Simulation summary

| compound | case | functional | remark | result |
|---|---|---|---|---|
| monoclinic (P21/c) Hf0.5Zr0.5O2 with Ba on 3.12% of the cation sites and Ta on 6.25% of the cation sites | stress-free, one quasi-random Zr15Hf14Ta2BaO64 cell | DFT (LDA) | not checked against measurements | average high-frequency dielectric constant ε∞ 5.23 |
| a free-standing (111) film of 6 cation layers cut from monoclinic (P21/c) Hf0.5Zr0.5O2 | Hf and Zr in alternate planes, bare, doped with 2 N for O and 1 O vacancy per 49 Å² cell, dopants in the outermost cation layer | r2SCAN+rVV10 | not checked against measurements | layer-resolved mean bond-vector change on doping, cation layer 1 from the dopant side 0.40 Å; layer-resolved mean bond-vector change on doping, cation layer 2 from the dopant side 0.10 Å; layer-resolved mean bond-vector change on doping, cation layer 3 from the dopant side 0.03 Å; layer-resolved mean bond-vector change on doping, cation layer 4 from the dopant side 0.01 Å; layer-resolved mean bond-vector change on doping, cation layer 5 from the dopant side 0.00 Å; layer-resolved mean bond-vector change on doping, cation layer 6 from the dopant side 0.00 Å |